Simulation summary

Formula & Symmetry & Method & Remark & Energy of mixing from BeBr2 and BeCl2 in the Ibam structure [meV/atom] \\
\hline
ordered BeBr$_{1.5}$Cl$_{0.5}$ & Cm, no. 8 & DFT (LDA) & doubtful: it includes the strain energy of another functional's geometry & 2.155 \\